Simulation summary

compound, symmetry, method, E_form [eV atom⁻¹]
TaNbMoP3, "P-6, no. 174", PET-OMAD-S (machine-learned potential), -0.96